formula & symmetry & system & theory & remark & result & lab value \\
\hline
BaAgAlF₆ & P312 & under 1.5 GPa & PBEsol & doubtful & harmonic average of the effective mass of holes over crystal directions 7.629 m0 & - \\
C₄O₂Se₄ & P2₁/c & +0.75% equibiaxial strain in (010) & EV93 & - & harmonic average of the effective mass of holes over crystal directions 4.250 m0 & - \\
GeTiO₃ & P4mm & under 16 GPa & AM05 & - & harmonic average of the effective mass of holes over crystal directions 0.505 m0 & - \\
C4H12Br6O4Ta2 & P-1 & at 1 GPa & r²SCAN+D3(BJ)-ATM+SOC & doubtful & harmonic average of the effective mass of holes over crystal directions 4.444 m0 & - \\
C₁₀H₈I₂N₂Pt & C2/c & under 0.5 GPa & r²SCAN+D3(BJ)-ATM & - & harmonic average of the effective mass of holes over crystal directions 2.766 m0 & - \\
SrMg5Te6 & C2/m & - & PBEsol & - & harmonic average of the effective mass of holes over crystal directions 0.332 m0 & - \\
PbZrSe3 & Pnma & - & LDA & - & harmonic average of the effective mass of holes over crystal directions 0.668 m0 & - \\
SnSi₅C₆ & R3 & -3% uniaxial deformation along [0001], cell otherwise fixed & GFN1-xTB (tight binding) & - & harmonic average of the effective mass of holes over crystal directions 0.920 m0; total energy per atom referenced to zero strain 14.71 meV per atom; applied uniaxial stress (σ > 0 for tension) -13.83 GPa & - \\
In₂ZrI₆ & R3̄ & - & PBEsol & doubtful & harmonic average of the effective mass of holes over crystal directions 0.720 m0 & - \\
In₃Al₅PAs₇ & Pm & - & LDA & - & harmonic average of the effective mass of holes over crystal directions 0.157 m0 & - \\
ordered ZnS₀.₅Te₀.₅ & R3m & - & PBEsol & doubtful: the gap is so narrow that the bands may be inverted & harmonic average of the effective mass of holes over crystal directions 0.210 m0 & - \\
brookite (titanium dioxide) & - & [010]–[001] shear strain: +2.25% & LDA & - & harmonic average of the effective mass of holes over crystal directions 1.475 m0 & unstrained TiO2 (anatase, I41/amd): hole mass 0.8 m_e (298 K) \\
C₆H₂Br₂N₂O & P2₁2₁2₁ & under 3 GPa & SOGGA11 & doubtful & harmonic average of the effective mass of holes over crystal directions 6.970 m0 & - \\
Al₆N₅As & R3 & +0.5% equibiaxial strain in (0001) & PBEsol & - & harmonic average of the effective mass of holes over crystal directions 0.770 m0; total energy per atom referenced to zero strain 0.642 meV per atom; half-trace of the in-plane stress tensor (compression negative) 1.762 GPa & - \\
PbGeO3 & Pmmn & - & rev-vdW-DF2 & - & harmonic average of the effective mass of holes over crystal directions 2.006 m0; median of the energy distribution of optical transitions 6.160 eV & - \\
SnGeO₃ & R3̄ & +1% uniaxial deformation along [112̄0] & r²SCAN+rVV10 & - & harmonic average of the effective mass of holes over crystal directions 0.492 m0; total energy per atom referenced to zero strain 0.753 meV per atom; applied uniaxial stress (σ > 0 for tension) 1.791 GPa & - \\
C₃H₁₂GaN & R3m & under 8 GPa & vdW-DF3-opt1 & doubtful & harmonic average of the effective mass of holes over crystal directions 0.933 m0 & - \\
KTlI₂ & R3̄m & under 6 GPa & r2SCAN & - & harmonic average of the effective mass of holes over crystal directions 0.582 m0 & - \\
Ga₃Al₅PAs₇ & R3m & under 1.5 GPa & r2SCAN & - & harmonic average of the effective mass of holes over crystal directions 0.261 m0 & - \\
AsH4Br & P4/nmm & - & LDA & - & harmonic average of the effective mass of holes over crystal directions 1.242 m0 & - \\
Cs3Na6SbAs2O12 & I222 & +3% shear strain between [010] and [001] & r2SCAN & doubtful & harmonic average of the effective mass of holes over crystal directions 2.307 m0 & - \\
W2Mo2S5Te3 & P3m1 & -2.4% uniaxial strain along [11-20] & rev-vdW-DF2 & doubtful: the gap is so narrow that the bands may be inverted & harmonic average of the effective mass of holes over crystal directions 1.129 m0 & - \\
C₄Cl₄S₃ & P1̄ & - & rVV10 & - & harmonic average of the effective mass of holes over crystal directions 3.362 m0 & - \\
In2GaAlS4 & I-4 & - & TASK & - & harmonic average of the effective mass of holes over crystal directions 0.614 m0 & - \\
CaMgO₄ & R3̄ & P1̄ atomic arrangement with 50% mixed pairs & LAK & - & harmonic average of the effective mass of holes over crystal directions 2.037 m0 & - \\
C₄H₈N₂O₂Se & P1̄ & under 3 GPa & rVV10 & - & harmonic average of the effective mass of holes over crystal directions 2.614 m0 & - \\
Bi2WO6 & Aea2 & - & vdW-DF3-opt1 & - & harmonic average of the effective mass of holes over crystal directions 3.431 m0 & - \\
fluorine & Fmmm & - & LDA & - & harmonic average of the effective mass of holes over crystal directions 1.524 m0 & - \\
Mo4SSe3Te4 & Cm & +3.6% shear strain between [010] and [100] & r²SCAN+rVV10 & - & harmonic average of the effective mass of holes over crystal directions 1.571 m0; total energy per atom referenced to zero strain 1.586 meV per atom; σ_shear 0.593 GPa & - \\
InSeO₃H & P1̄ & - & r2SCAN & doubtful & harmonic average of the effective mass of holes over crystal directions 1.048 m0 & - \\
N3I & Cmc21 & at 4 GPa & rev-vdW-DF2 & - & harmonic average of the effective mass of holes over crystal directions 3.198 m0 & - \\
CdPb₃S₃Se & R3m & - & PBEsol & - & harmonic average of the effective mass of holes over crystal directions 0.311 m0 & - \\